First-principles data

Mg2Si (space group P4/nmm), neutral antisite magnesium on the silicon sublattice (Mg(Si)), 24-site supercell, μ_Mg at the Mg-rich limit by vdW-DF (remark: doubtful: it includes the strain energy of another functional's geometry) => defect formation energy 1.43 eV
stannite SnZnCu2Se4, Re at the Sn position, 1/5 substitution by r²SCAN+D3(BJ) => substitution energy 2.28 eV
H2MnPCO6 (space group C2/m), platinum on the manganese site (Pt(Mn)), 1 out of 4 by HSE => theoretical widest gap near the Fermi level 3.154 eV, theoretical gap between filled and empty levels 3.154 eV, net spin moment of the cell 17 μB, largest spin moment on one atom 4.502 μB
Ni2YbB2C (space group I4/mmm) by r²SCAN => energy of formation -0.53 eV/atom